trigonal Rh$_{2}$Ag (#164) was studied in PBEsol+DMFT, where its maximum long-time d-shell magnetic moment in the paramagnetic phase equals 0.182 μ_B, its max. d-shell μ$_{inst}$ equals 1.311 μ_B and its quasiparticle mass enhancement factor m*/m$_{b}$ equals 1.262. orthorhombic CoNiInSb (#31) was studied in rMGGAC, where its average DOS within approximately ±0.4 eV of the Fermi level equals 0.617 states/eV per atom. Within DFT-r2SCAN, orthorhombic cobalt monogermanide (#62) is found to have a cell volume per atom of 12.8 Å^3/atom. HfScRu (Pmmm) (1 + 1 superlattice) was studied in PET-OMAD-S (machine-learned potential), where its bulk modulus B equals 110 GPa. Within SevenNet-0 (machine-learned potential), tetragonal Ga$_{4}$P$_{2}$AsSb (#82) is found to have a cell volume per atom of 23.3 Å^3/atom. Within DFT-r2SCAN, trigonal TaCoNiAl (#156) (SL with (m, n) = (3, 3)) is found to have a formation energy per atom of -0.48 eV per atom. trigonal TiNbPd$_{4}$Al$_{2}$ (#164) (SL with (m, n) = (2, 2)) was studied in PET-OMAD-S (machine-learned potential), where its formation energy per atom equals -0.61 eV per atom. tetragonal YGe$_{2}$ (#141) was studied in DFT-r2SCAN, where its cell volume per atom equals 21.6 Å^3/atom. tetragonal Ag$_{8}$InSbBi$_{2}$ (#115) (SL with (m, n) = (2, 2)) was studied in DFT-PBEsol, where its cell volume per atom equals 20.3 Å^3/atom. Within DFT-PBEsol, rhombohedral LiSmTeSe (#166) (SL with (m, n) = (2, 2)) is found to have a cell volume per atom of 25.7 Å^3/atom. Within TASK, orthorhombic ScCo$_{2}$AlGa (#65) (SL with (m, n) = (1, 1)) is found to have an average DOS within approximately ±0.4 eV of the Fermi level of 0.585 states/eV per atom. Within HSE03, MoPd2 (I4/mmm) is found to have an average DOS within approximately ±0.4 eV of the Fermi level of 0.607 states/eV per atom. Within v2-sregTM, LaAmI6 (P-3) (2 + 2 superlattice) (remark: doubtful) is found to have a theoretical electronic band gap of 0.00 eV. Within DFT-r2SCAN, monoclinic HfTiTe$_{3}$ (#11) is found to have an average DOS within approximately ±0.4 eV of the Fermi level of 0.624 states/eV per atom. Within DFT-r2SCAN, tetragonal TlRbLi$_{2}$TeSe (#99) (SL with (m, n) = (1, 1)) (remark: doubtful: it includes the strain energy of another functional's geometry) is found to have a formation energy per atom of -1.07 eV per atom. tetragonal germanium diselenide (#137) was studied in DFT-r2SCAN (remark: doubtful: it includes the strain energy of another functional's geometry), where its formation energy per atom equals -0.27 eV per atom. Measurements on GeSe2 (phase not stated) find a formation enthalpy of -93.2 kJ/mol, or -0.322 eV/atom (single crystal, 298.15 K, mean of two discrepant calorimetric methods, uncertainty 12 kJ/mol, fluorine combustion). CoPt3Al2 (Cm) was studied in DFT-PBEsol, where its net magnetic moment μ equals 0.17 μB per atom. Within DFT-PBEsol, tetragonal LaYMgAl (#99) is found to have a formation energy per atom of -0.25 eV per atom. orthorhombic Ta$_{5}$V$_{5}$Ru$_{2}$ (#51) (SL with (m, n) = (2, 2)) was studied in PET-MAD-S 1.6 (machine-learned potential), where its formation energy per atom equals -0.16 eV per atom. monoclinic HfZrTeSe (#6) (SL with (m, n) = (1, 1)) was studied in MACE-MPA-0 (machine-learned potential), where its formation energy per atom equals -0.92 eV per atom. monoclinic Cr$_{2}$CN (#12) (SL with (m, n) = (2, 2)) was studied in DFT-PBEsol, where its spectral reflectance at 589 nm equals 65.07 %, its RI at 589 nm equals 3.414, its extinction coefficient κ (λ = 589 nm) equals 4.429, its RI at 193 nm equals 2.204 and its extinction coefficient κ (λ = 193 nm) equals 2.396. SnGeSi2C2 (I-4m2) (1 + 1 superlattice) was studied in vdW-DF2, where its formation energy per atom equals 0.48 eV per atom. orthorhombic SrAuSn$_{2}$ (#63) was studied in DFT-PBEsol, where its cell volume per atom equals 27.0 Å^3/atom. tetragonal NbWFe$_{2}$Co$_{8}$ (#115) (SL with (m, n) = (2, 2)) was studied in DFT-PBEsol, where its ρ$_{calc}$ equals 10.44 g/cm³, its average nearest-neighbour interatomic distance equals 2.403 Å, its lattice parameter a equals 4.589 Å, its c lattice constant equals 12.99 Å, its Nb–neighbour distance averaged over the 16 closest atoms equals 2.736 Å and its W–neighbour distance averaged over the 16 closest atoms equals 2.708 Å.